Calculated properties

## cubic O3Y2 (Ia-3), Ca–N complex (Ca_{Y}–N_{O}), charge +1, spin 1/2, on the Y site with 6 O at a mean 2.28 Å, about C1 symmetry, nucleus: Y with 6 O at 2.24 to 2.35 Å, 5.01 Å from the atom with the most spin
PBEsol on HSE06 geometries results
remark: the isotropic part lacks core polarization
isotropic hyperfine constant a of yttrium-89: -2.37 MHz
A_dip(⁸⁹Y) (A∥ = A_iso + 2A_dip): -0.27 MHz